TiSiGe (space group P2/c), (001)-oriented surface, 8.4 Å thin film by r2SCAN → specific surface energy 1.73 J m-2
Ti4NbRu5 (space group P4/mmm), (110)-oriented surface, 6.5 Å thin film by r2SCAN+SOC → theoretical bandgap 0.00 eV